compound & space group & system & method & remark & result & observed \\
\hline
LaLuH$_{4}$ & P4/mmm, #123 & 1 + 1 superlattice & optPBE-vdW & - & mean atomic volume 13 Å^3/atom & - \\
Ba$_{4}$LiZn$_{3}$Ge$_{4}$ & I-42m, #121 & - & PET-OMat-S (machine-learned potential) & - & G$_{H}$ 19.92 GPa; VRH Young's modulus 49.01 GPa; C$_{11}$ 71.04 GPa; C$_{12}$ 12.10 GPa; C$_{13}$ 16.91 GPa; C$_{33}$ 43.51 GPa & - \\
SrZnAs & C2/m, #12 & on the lattice of SrZnP & DFT (r2SCAN) & - & calculated bandgap 0.6 eV & - \\
AlSiP & P3m1, #156 & -3% uniaxial strain along [0001] & WC & - & calculated bandgap 0.7 eV & - \\
Sc2In2N & R-3m & - & r2SCAN+rVV10 & - & D(E) averaged from about 0.2 eV below to about 0.2 eV above E$_{F}$ 0.543 states/eV per atom & - \\
BeZn$_{3}$SeTe$_{2}$S & Pmm2, #25 & - & DFT-PBEsol & - & aggregate compressional wave velocity V$_{P}$ 4.445 km/s; isotropic aggregate V$_{S}$ 2.436 km/s; θ$_{D}$ from elastic constants 285.4 K & - \\
Lu$_{4}$S & R-3m, #166 & - & DFT-PBEsol & - & incompressibility 57 GPa & - \\
Au3In & Pm-3m & - & vdW-DF & without LO-TO splitting & highest optical phonon frequency at Γ 129 cm^-1 & - \\
Cd$_{7}$S$_{2}$Se$_{3}$Te$_{2}$ & R3m, #160 & - & AK13 & - & calculated E$_{g}$ (direct) 1.371 eV & - \\
Nb3In & Pm-3n & at 6 GPa & HISS & - & calculated bandgap 0.0 eV & Nb3In (Pm-3n) at ambient pressure: band gap = 0 eV (a metal, no gap) \\
Ir2ZnGa & P4/mmm & - & DFT-PBEsol & - & incompressibility 244 GPa & - \\
In2GaNSb2 & P3m1 & +1.5% biaxial strain in the (11-20) plane & DFT (r2SCAN) & - & unit-cell parameter a 4.182 Å; c 10.62 Å; ρ$_{calc}$ 5.833 g/cm3; avg. NN distance r$_{NN}$ 2.425 Å; shortest Sb–X distance (X in the first shell) 2.593 Å; longest Sb–neighbour distance in the first coordination sphere 2.914 Å & - \\